First-principles data

Sr2CoAl2O6 (C2/m, #12) / GGA-PBEsol / cell volume per atom 13.1 Å3/atom